First-principles data

| formula | space group | case | method | remark | result | measured |
|---|---|---|---|---|---|---|
| Bi1 Cd1 Cl1 O2 | P21/m, monoclinic | 2D sheet, 1L | PBE+D3(BJ) | - | electron affinity χ 3.72 eV | - |
| cubic AlN | F-43m, cubic | (110) surface plane, 18.6 Å thin film | PBEsol | - | electron affinity χ 2.97 eV | AlN (P63mc): electron affinity 1.9 eV |
| ordered NiGe0.25Si0.75 | R3, rhombohedral | - | revTPSS | - | computed electronic band gap 0.00 eV | - |
| Bi1 I1 S1 | Pnma, orthorhombic | (010) surface plane, 6.2 Å thin film | PW91 | doubtful: it includes the strain energy of another functional's geometry | specific surface energy 0.32 J/m^2 | - |
| defect chalcopyrite ZnAl2Se4 | - | neutral Zn-site vacancy, 35 atoms per supercell | PBE+D3 | - | net μ_spin per cell 2 Bohr magnetons; largest atomic spin magnetic moment 0.220 Bohr magnetons | - |
| FeCu4Al5 | C2/m | (010) surface, 6.0 Å film | PBEsol | - | mean nearest-neighbour distance 2.455 Å; vertical distance between the film's topmost and bottommost nuclei 4.207 Å; minimum distance between any two atoms 2.422 Å | - |
| ordered Sc0.5In0.5N | P2/m, monoclinic | - | PBEsol | - | cell length a 5.554 Å; b lattice parameter 3.241 Å; lattice parameter c 7.934 Å | - |
| N5 Nb1 Ti4 | C2/m, monoclinic | neutral Ti-site vacancy (site 1 of 2), pure-element reservoirs, 30-atom supercell | PBEsol | - | energy of formation 3.29 eV | - |
| C1 Ge1 Si1 | Imm2, orthorhombic | - | PBEsol | - | N(E) within ~0.2 eV of E_F 0.112 states/eV per atom | - |
| ordered Ge0.5Si0.5O2 | P21/c, monoclinic | (010) surface plane, 4.4 Å thin film | PBE | - | electron affinity χ 5.55 eV | - |
| MnTe2 | Fd-3m | (001) surface, 8.2 Å film | PBE | - | mean nearest-neighbour distance 2.639 Å; vertical distance between the film's topmost and bottommost nuclei 5.492 Å; minimum distance between any two atoms 2.601 Å | - |
| face-centered cubic Pt | - | (001) surface plane, 4.0 Å thin film | PBE | - | specific surface energy 1.86 J/m^2 | Pt (Fm-3m): mean surface energy 2.28 J/m² (at the melting point) |